Computed values

the Ru(0001)/NiAl(110) junction between hcp Ru and CsCl-type NiAl (listed bottom to top, 11:6 surface-cell match, strain ≤ 1.7%, close-packed rows parallel) was studied in r²SCAN + Landauer transport (remark: this method missed its lab check on sharp joins of pure metals; an idealized interface), where its areal resistance equals 1.31 fΩ m², its average electron reflection coefficient, incident from the bottom Ru equals 71.7 %, its averaged electron reflection probability from the overlying NiAl side equals 53.7 % and its G/A (Landauer) equals 0.4788 ×10¹⁵ S/m².